crystal	space group	system	theory	S (600 K, doping 1e+18 cm⁻³) [μV K⁻¹]	S (600 K, doping 1e+19 cm⁻³) [μV K⁻¹]	S (600 K, doping 1e+20 cm⁻³) [μV K⁻¹]
InMg2CuSe4	Cm	free carriers (electrons)	HSE06 + spin-orbit coupling	-346	-166	-55
Ga4SnSb2Se	I-42m	electrons	HSE06 + spin-orbit coupling	-390	-218	-94